Computed values

Crystal, Case, Theory, Remark, E_seg^FS from substitutional bulk NiAl to the Ru fracture surface (negative = favorable) [eV]
Ta_Al at the NiAl(110)//Ru(0001) CSL interface, "one solute atom per 0.93 nm², matched at 8:15 surface cells, rotated by 30°, Ru strained by -0.2% and -2.2%", r²SCAN, "not checked against measurements; an idealized interface, with no sites tried inside the Ru; the conductor would break within itself first", 1.77